First-principles data

* chalcopyrite CdP<sub>2</sub>Sn, (1 1 0) face: r²SCAN specific surface energy 0.7 J m-2
* monoclinic GaMg<sub>2</sub>N<sub>4</sub>P (Pc), (2 3 0) face: r²SCAN (remark: may be polar) specific surface energy 1.8 J m-2
* tetragonal CdGa<sub>2</sub>GeN<sub>4</sub> (I-42m), (1 0 2) face: r²SCAN specific surface energy 1.8 J m-2
* (001) AgCu2AsSe4 surface (I-42m): r²SCAN+rVV10 specific surface energy 0.5 J m-2
* rhombohedral zinc hafnium titanium fluoride Zn<sub>8</sub>HfTi<sub>7</sub>F<sub>48</sub> (R-3), (01-12) face: r²SCAN (remark: may be polar) specific surface energy 0.6 J m-2
* hexagonal N<sub>2</sub>SeZr<sub>2</sub> (P6<sub>3</sub>/mmc), (10-10) face: r²SCAN specific surface energy 1.1 J m-2
* hexagonal terbium manganese germanide TbMn<sub>6</sub>Ge<sub>6</sub> (P6/mmm), (10-11) face: RPBE specific surface energy 1.3 J m-2
* YZrMn4Ge4 (P4/mmm), (103) surface: r²SCAN specific surface energy 1.0 J m-2